{"formula": "tetragonal Na4Zn", "sg": "I4/mmm", "xc": "AM05", "lowest optical phonon at the zone centre (negative if imaginary) [cm⁻¹]": 49.27}
{"formula": "rhombohedral ordered Ta0.75Nb0.25S2", "sg": "R-3m", "xc": "HSE06+D3(BJ)", "lowest optical phonon at the zone centre (negative if imaginary) [cm⁻¹]": 93.04}
{"formula": "orthorhombic CsRb3Br3I", "sg": "Amm2", "xc": "DFT (r2SCAN)", "density [g/cm³]": 3.425, "mean distance to the nearest neighbour [Å]": 3.500, "lattice constant a [Å]": 5.061, "lattice constant b [Å]": 14.26, "lattice constant c [Å]": 10.15, "mean distance from Rb to its 6 nearest neighbours [Å]": 3.556}
{"formula": "tetragonal SnGeSi4", "sg": "I-4m2", "xc": "r²SCAN0", "computed smallest direct gap [eV]": 1.613}
{"formula": "orthorhombic BaLaAgS3", "sg": "Cmcm", "xc": "DFT-PBEsol", "electron effective mass [electron masses]": 0.87}
{"formula": "tetragonal Cs2GeCl4Br2", "sg": "I4/mmm", "xc": "PET-MAD-S 1.6 (machine-learned potential)", "shear modulus (Hill average) [GPa]": 7.02, "Young's modulus (Hill average) [GPa]": 17.62, "elastic constant C11 [GPa]": 23.56, "elastic constant C12 [GPa]": 5.71, "elastic constant C13 [GPa]": 8.65, "elastic constant C33 [GPa]": 16.04}
{"formula": "monoclinic SrZn2Cl4F2", "sg": "C2/m", "xc": "hybrid DFT (HSE06)", "computed band gap [eV]": 5.6}
{"formula": "cubic chromium monogermanide", "sg": "P213", "case": "biaxially strained by +0.5% in the (001) plane", "xc": "MACE-MPA-0 (machine-learned potential)", "energy relative to the unstrained cell [meV/atom]": 0.575, "mean in-plane stress, positive in tension [GPa]": 1.361}
{"formula": "cubic SrCaGe", "sg": "F-43m", "xc": "PBEsol0", "bulk modulus [GPa]": 32}
{"formula": "δ′-dititanium nitride", "case": "biaxially strained by +2% in the (001) plane", "xc": "HSE12s", "density of states within about 0.2 eV of the Fermi level [states/eV per atom]": 0.314, "energy relative to the unstrained cell [meV/atom]": 15.32, "mean in-plane stress, positive in tension [GPa]": 9.511}
{"formula": "tetragonal CsNaHgS2", "sg": "I-4m2", "xc": "mBJ", "hole mass (harmonic mean over directions) [m_e]": 1.092}
{"formula": "monoclinic CaGe4O9", "sg": "C2", "xc": "MACE-MPA-0 (machine-learned potential)", "bulk modulus [GPa]": 112}
{"formula": "cubic NbRh2Al", "sg": "Fm-3m", "xc": "PET-MAD-S 1.6 (machine-learned potential)", "volume [Å³ per atom]": 15}
{"formula": "perovskite magnesium metagermanate", "sg": "Pnma", "xc": "MACE-MPA-0 (machine-learned potential)", "lowest optical phonon at the zone centre (negative if imaginary) [cm⁻¹]": -57.60}
{"formula": "orthorhombic Li2HgSiS2Se2", "sg": "Fmm2", "xc": "HISS+SOC", "electron effective mass [electron masses]": 0.23}
{"formula": "tetragonal MnPtCu2", "sg": "I4/mmm", "xc": "PET-OMat-S (machine-learned potential)", "shear modulus (Hill average) [GPa]": 60.94, "Young's modulus (Hill average) [GPa]": 160.6, "elastic constant C11 [GPa]": 198.4, "elastic constant C12 [GPa]": 129.7, "elastic constant C13 [GPa]": 120.2, "elastic constant C33 [GPa]": 188.8}
{"formula": "KRb3Br2Cl2F4", "sg": "Amm2", "xc": "DFT-PBEsol", "bulk modulus [GPa]": 21}
{"formula": "CsRbAu2Br2F4", "sg": "Cm", "case": "on the lattice of CsRbAu2Cl2F4", "xc": "WC", "computed smallest direct gap [eV]": 0.315}
{"formula": "tetragonal GaAl2P3", "sg": "I-4m2", "case": "+1.2% [001] uniaxial strain", "xc": "DFT-PBEsol", "volume [Å³ per atom]": 20}
{"formula": "monoclinic LuScIn4S8", "sg": "C2/m", "case": "biaxially strained by -1% in the (010) plane", "xc": "r²SCAN+SOC", "density of states within about 0.4 eV of the Fermi level [states/eV per atom]": 0.383, "energy relative to the unstrained cell [meV/atom]": 1.026, "mean in-plane stress, positive in tension [GPa]": -0.727}
{"formula": "rhombohedral Zn2Mg2SeTe3", "sg": "R3m", "case": "ε = +2% along [11-20], all other strain components zero", "xc": "DFT (r2SCAN)", "lowest optical phonon at the zone centre (negative if imaginary) [cm⁻¹]": 33.07}
{"formula": "WSSe", "sg": "P-3m1", "case": "-0.8% biaxial strain in the (0001) plane", "xc": "r²SCAN+D3(BJ)", "volume [Å³ per atom]": 19}
{"formula": "tetragonal Au2ZnGeTe4", "sg": "I-4", "xc": "vdW-DF-cx", "formation energy [eV per atom]": 0.1}
{"formula": "ReO3-type tungsten trioxide", "case": "biaxially strained by +2.4% in the (111) plane", "xc": "DFT (r2SCAN)", "energy relative to the unstrained cell [meV/atom]": 15.57, "mean in-plane stress, positive in tension [GPa]": 7.552}